{"formula": "Co3NiSi8", "sg": "P4/mmm", "case": "Bi substituting for Si (next to 2 Co and 2 Ni), 1 in 32", "xc": "HSE06", "substitution energy [eV]": 3.3}
{"formula": "CaPd4Ge2", "sg": "P42/mnm", "case": "Ag substituting for Pd, 1 in 16", "xc": "MS0", "remark": "doubtful: it includes the strain energy of another functional's geometry", "substitution energy [eV]": 1.0}
{"formula": "monoclinic Ba₃NF₃", "sg": "P2₁/m", "case": "P substituting for N (P_N), 1 in every 4 substituted", "xc": "MACE-MPA-0 (machine-learned potential)", "substitution energy [eV]": -0.7}
{"formula": "ZnIn₂Se₄ (zinc indium selenide)", "case": "Ga substituting for Zn (Ga_Zn) in a sheet, 1 in every 4 substituted", "xc": "LDA", "remark": "doubtful: it includes the strain energy of another functional's geometry", "substitution energy [eV]": -0.5}
{"formula": "trigonal Pb₂CdS₃", "sg": "P3̄m1", "case": "Se substituting for S (Se_S) (next to 3 Cd and 3 Pb), 1 in every 27 substituted", "xc": "PET-OMat-S (machine-learned potential)", "substitution energy [eV]": 0.0}
{"formula": "cubic YB₆ (yttrium hexaboride)", "sg": "Pm3̄m", "case": "W substituting for Y (W_Y), 1 in every 4 substituted", "xc": "SevenNet-l3i5 (machine-learned potential)", "substitution energy [eV]": 6.4}
{"formula": "cubic SrRu₄Sb₁₂", "sg": "Im3̄", "case": "As substituting for Sb (As_Sb), 1 in every 24 substituted", "xc": "HSE06", "substitution energy [eV]": 0.1}
{"formula": "tetragonal WRhPtNi", "sg": "I4̄m2", "case": "Zn substituting for Pt (Zn_Pt), 1 in every 8 substituted", "xc": "PET-OMat-S (machine-learned potential)", "substitution energy [eV]": 0.9}